Simulation summary

formula  symmetry  method  remark  result
Mn2Ga2Si  P-3m1, #164  SevenNet-0 (machine-learned potential)  -  VRH shear modulus G 25.46 GPa; Young's modulus E in the Hill approximation 69.91 GPa; elastic stiffness c11 120.1 GPa; elastic stiffness c12 79.53 GPa; elastic stiffness c13 65.64 GPa; elastic stiffness c33 167.8 GPa
Na6CrFeSi2C2O14  Pm, #6  DFT-PBEsol  not the ground state  VRH shear modulus G 29.12 GPa; Young's modulus E in the Hill approximation 77.24 GPa; highest Γ-point phonon frequency of the simulation cell 1553 cm-1; maximum spin magnetic moment on a single atom 3.848 μB; enthalpy of mixing ΔH_mix from the P21/m end members Na3CrSiCO7 and Na3FeSiCO7 0.932 meV per atom; isotropic Poisson ratio (VRH) 0.326
La2Pt6Ga  C2/m, #12  MACE-MPA-0 (machine-learned potential)  -  VRH shear modulus G 46.20 GPa; Young's modulus E in the Hill approximation 124.7 GPa; isotropic Poisson ratio (VRH) 0.349; longitudinal wave speed cL in a polycrystal 3.738 km s⁻¹; transverse sound velocity vt of the polycrystalline aggregate 1.800 km s⁻¹; Debye characteristic temperature from elastic data 223.3 K
Sr3Cu3Zn8  Immm, #71  SevenNet-l3i5 (machine-learned potential)  -  VRH shear modulus G 19.11 GPa; Young's modulus E in the Hill approximation 50.34 GPa; isotropic Poisson ratio (VRH) 0.317
Zr2V3Ir  R-3m, #166  DFT-PBEsol  -  VRH shear modulus G 69.97 GPa; Young's modulus E in the Hill approximation 187.1 GPa; elastic stiffness c11 268.1 GPa; elastic stiffness c12 133.8 GPa; elastic stiffness c13 156.4 GPa; elastic stiffness c33 303.4 GPa
W2S3Se  R3m, #160  r²SCAN+D3(BJ)  -  VRH shear modulus G 41.66 GPa; Young's modulus E in the Hill approximation 101.4 GPa; elastic stiffness c11 244.1 GPa; elastic stiffness c12 55.04 GPa; elastic stiffness c13 12.95 GPa; elastic stiffness c33 50.07 GPa
RbAu3Se2  P-3m1  vdW-DF  -  VRH shear modulus G 7.54 GPa; Young's modulus E in the Hill approximation 19.25 GPa; elastic stiffness c11 30.17 GPa; elastic stiffness c12 13.54 GPa; elastic stiffness c13 10.09 GPa; elastic stiffness c33 13.96 GPa
Rh2Ir5Pt  C222  MACE-MPA-0 (machine-learned potential)  -  VRH shear modulus G 187.7 GPa; Young's modulus E in the Hill approximation 482.3 GPa; highest Γ-point phonon frequency of the simulation cell 214.1 cm-1; enthalpy of mixing ΔH_mix from the I4/mmm end members RhPt3 and RhIr3 14.84 meV per atom; isotropic Poisson ratio (VRH) 0.285; longitudinal wave speed cL in a polycrystal 5.633 km s⁻¹